[optB88-vdW on rev-vdW-DF2 geometries] (0001) face of bare ruthenium, ordered monolayer of the phosphonic acid C12H11O3P (R-PO(OH)2 → RPO3H* + ½ H2, R = biphenyl-4-yl) (remark: this kind of calculation missed its lab check): surface coverage that minimizes the energy per molecule (out of 3.17, 3.97 and 4.54) = 3.97 molecules/nm²
[transition-state theory on rev-vdW-DF2//r2SCAN+rVV10] bare molybdenum(110), reaction MoO2Cl2 → MoO2Cl* + Cl* at a full inhibitor layer of bis(dimethylamino)dimethylsilane (bound by SiMe2(NMe2)2 → SiC6H17N2* + ½ H2; 2.0 per nm²), supercell area 1.54 nm², p_gas = 10 Pa (remark: not checked against measurements; from a constrained structure, not a true saddle; the inhibitors move aside, over an unknown barrier; the top may be a constrained point on the way into the layer; with estimated vibrations): base-10 logarithm of the reverse rate coefficient in s⁻¹ at 400 °C = -12.7, log10 of the probability of reaction per gas-surface collision at 400 °C = 0.0
[rev-vdW-DF2] the reaction HCO* → CH* + O* on Rh(111): breaking C-O bond distance at the TS = 1.81 Å, magnitude of the imaginary vibrational wavenumber at the saddle point, slab kept rigid = 553 cm-1, total net Bader charge of the adsorbed species in the TS geometry = -0.74 e, ZPE correction to the forward barrier = -0.05 eV
[HSE06-D3(BJ)//r2SCAN+rVV10] clean silicon (001) surface with a 2×1 reconstruction, reaction Ge (adatom) + Si (top layer) → Ge (top layer) + Si (adatom) (incorporation of an adatom), cell cross-section 2.36 nm² parallel to the surface (remark: not checked against measurements): energy change on incorporation (negative if favorable) = 0.05 eV
[r2SCAN+rVV10] indium-doped AlN, hexagonal BN-like polymorph with planarity enforced, 33.3% cation-site doping, in-plane lattice fixed to that of wurtzite (0001) at +1% biaxial strain, one Al32In16N48 special quasirandom structure (remark: not checked against measurements): cell length a = 3.274 Å, cell length c = 4.822 Å
[DFT-r2SCAN] InGaZnO4 in the amorphous phase, O atom (bonded to 1 In, 1 Ga and 1 Zn; 3.70 Å from the defect) at interstitial H (charge -1; as a hydroxyl; nearest metals Ga at 2.3 Å, Ga at 2.4 Å, Zn at 2.4 Å, In at 2.6 Å and Zn at 2.7 Å) (remark: such values missed their lab check; a learned potential made the glass; it may ionize in a larger cell; metals trap two of the electrons, and in HSE06 such forms are almost never as stable as charge +1; includes a lasting rearrangement of the glass): NQCC C_Q for ¹⁷O = 4.29 MHz, quadrupole asymmetry parameter η = 0.35
[r2SCAN+rVV10//rev-vdW-DF2] SiOC(CH3)(CHC(CH3)(O)) adsorbed on Ni/Si-terminated NiSi(111) (remark: the same calculation in rev-vdW-DF2 missed its lab check; the surface itself rearranges): formation energy ΔE_f with respect to gaseous CH4, H2O, SiH4 and H2 = 3.39 eV
[ωB97M(2) with measured sublimation enthalpies and rev-vdW-DF2's formation energy of the solid] reaction TiCpCl3(g) + 3/2 [AlCl3]2(g) + 9/2 H2(g) → TiAl(s) + AlCp(g) + AlCl3(g) + 9 HCl(g) (remark: the same calculation in ωB97M-V missed its lab check): enthalpy of reaction at 298 K = 12.44 eV
[r2SCAN+rVV10] Mg substituting for Mo in free-standing monolayer 2H-MoTe2 (remark: not checked against measurements): neutral defect formation energy referenced to hcp Mg and bcc Mo = 2.03 eV
[r2SCAN+rVV10 on rescaled r2SCAN geometries] AlNi3 (space group Pm-3m, cubic), point defect C(i), p(CH4) = p(H2) = 1 bar, assuming no compound formation (remark: not checked against measurements; run without spin, though r2SCAN would give the crystal moments; beyond the dilute limit, so only a formal value): base-10 logarithm of the solid solubility of carbon at 100 °C in atoms per matrix atom = -1.9, base-10 logarithm of the solid solubility of carbon at 400 °C in atoms per matrix atom = 0.9, base-10 logarithm of the solid solubility of carbon at 800 °C in atoms per matrix atom = 2.4
[r2SCAN+rVV10] freestanding ZrO2 membrane with (001) faces and 6 cation layers, derived from the polar oIII polymorph (Pca2_1), polar direction [001], H2O taken up on top and bottom (3 each per 27 Å² cell), faces identified by the polarization of the freshly cut slab (remark: not checked against measurements; the film left that phase as it relaxed, and what it became depends on the search): surface excess energy per unit area relative to the parent crystal and gaseous H2O at 0 K, averaged over both sides = -0.523 J/m2, energy with respect to the bulk monoclinic (P21/c) phase and isolated H2O at 0 K = -110.4 meV per cation
[r2SCAN+rVV10] wurtzite GaN doped with 8.33% Er on the cation sites, no applied stress, one quasirandom Ga44Er4N48 supercell, lowest-energy route found for polarity inversion of 48 f.u., path unconstrained (remark: 4f levels left out): transition-state cell volume normalised by the number of cation sites = 24.08 Å^3, axial ratio c/a of the saddle-point configuration = 1.642, calculated electronic band gap (at the transition state) = 2.14 eV
[HSE06 ΔSCF on r2SCAN geometries] non-crystalline In–Ga–Zn oxide with [In]:[Ga]:[Zn] = 5:1:6, metal atom (of those within 4 Å) whose 1s level changes most at an O vacancy (charge +2) (remark: not checked against measurements; a learned potential made the glass; some sites include a lasting rearrangement of the glass): 1σ width of the Zn 2p core-level shift (CLS) distribution for the 8 sites where that species is Zn = 0.41 eV
[HSE06 on r2SCAN geometries] amorphous In-Zn oxide (In:Zn = 1:1), In atom (bonded to 5 O; 1.81 Å from the defect) at an O vacancy (charge +2; the missing O was bonded to 4 In; nearest metals In at 1.8 Å, In at 2.3 Å, In at 2.7 Å, In at 2.7 Å and In at 3.4 Å) (remark: such values missed their lab check, which had only other elements; a learned potential made the glass; the structure isn't a minimum in HSE06; includes a lasting rearrangement of the glass): ¹¹⁵In quadrupole coupling C_Q (eQV_zz/h) = -329 MHz
[PBE0-D3(BJ)//ωB97X-D3(BJ)] gas-phase dissociative ionization e⁻ + 2-C5F8 → CF3CFCCCF3⁺ + F + 2 e⁻, parent molecule: octafluoro-2-pentyne: thermochemical threshold at 0 K = 13.54 eV
[PBE0-D3(BJ)] gaseous GaBr3(PMe3): distance from the central Ga to the ligand Br atom = 2.316 Å, distance from the central Ga to the ligand P atom = 2.375 Å, intrinsic atomic orbital charge on the central Ga = 0.41 e, q(Ga) of the central atom from Bader analysis = 1.35 e
[DFT-HSE06] InP, point defect Pd(In): highest stable charge q = 1 e
[r2SCAN + T-matrix and Boltzmann transport] 4H-CSi (space group P6_3mc, hexagonal), point defect Ga(C), 4H phase, h site of the C sublattice, +2 charge state, spin moment 3 μ_B, excluding scattering by free carriers, isotropic average (remark: this method missed its lab check on dopants that give free carriers; the defect's scattering is probably a little low; leaves out scattering by the defect's spin or reorientation): phononic thermal conductivity at 300 K with 1 × 10¹⁷ defects per cubic centimeter = 424 W/(m K), lattice thermal conductivity κ_L (300 K, 1e18 defects/cm³) = 397 W/(m K), lattice thermal conductivity κ_l (300 K, 1e19 defects/cm³) = 315 W/(m K), lattice heat conductivity for 1 × 10²⁰ defects per cubic centimetre at 300 K = 167 W/(m K)
[r2SCAN+rVV10] hydroxyl-covered β-Ga2O3(010) slab with 5.8 terminal and 5.8 bridging OH per nm² of surface, Ga atom (in C2H6Ga; bonded to 2 C, and to 2 O of the surface) of the adsorbed product of the step O-H* + GaMe3 → O-GaMe2* + CH4, adsorbed at an areal density of 0.73/nm² (remark: the product may have lower forms): distance from Ga to its nearest bonded C neighbour = 1.96 Å, Ga-C bond length (max) = 1.97 Å, smallest r(Ga–O) to a substrate atom = 1.93 Å, distance from Ga to the farthest surface O atom bonded to it = 2.00 Å, height above the topmost non-hydrogen atom of the adsorbate-free surface = 0.1 Å
[rev-vdW-DF2//r2SCAN+rVV10] octafluorocyclobutane adsorbed on AlN(0001), with NH2 on three in four of the top Al atoms and NH3 on the rest, molecular adsorption, coverage 1.00 nm⁻² (remark: not checked against measurements; the slab has an unscreened polarization field): adsorption energy (negative if bound) = -0.27 eV
[r2SCAN+rVV10] t-HfO2:Ca (P42/nmc) with 3.12% Ca on the cation sublattice and 1.56% charge-compensating V_O on the O sublattice, +3% biaxial strain relative to the polar phase's (111) plane, lowest-energy orientation for this phase, one Hf31CaO63 SQS cell (remark: not checked against measurements; the tetragonal cell is distorted, and is tetragonal only on average): direction-averaged optical permittivity = 4.67
[LAK on r2SCAN geometries] non-crystalline In–Ga–Zn oxide with [In]:[Ga]:[Zn] = 1:1:4, Zn atom (bonded to 5 O at 1.96 to 2.22 Å), pristine structure from quench run 3 (remark: such values missed their lab check; a learned potential made the glass): zinc-67 quadrupolar coupling C_Q = 16.9 MHz
[DFT-r2SCAN] wurtzite Al0.67Sc0.33N with Ca on 4.17% of the cation sites and Si on 4.17% of the cation sites, stress-free, one quasi-random Al28Sc16Si2Ca2N48 cell, uniform polarization reversal through the layered hexagonal structure (remark: not checked against measurements): energy barrier to polarisation reversal, ΔE_b = 103.1 meV per formula unit, ΔE between final and initial polarization states, E_final − E_initial, with dopants kept on their original sites = 7.9 meV per formula unit, half the switched polarization along c = 111.5 μC/cm2
[ωB97M-V/SMD//B3LYP-D4] first transition structure for hydrolytic scission of the Ge-O bond of Ge(OH)F2-OGe(OH)3, a molecular model of GeO2, in water, 3 further explicit waters, in pure water, associative path; at this point: Ge-O forms: Ge–O(leaving group) Wiberg bond index = 0.81, IAO charge on the central Ge atom = 1.90 e, leaving O atom charge (IAO) = -0.93 e, Wiberg bond order (WBO) of the forming germanium–oxygen bond = 0.05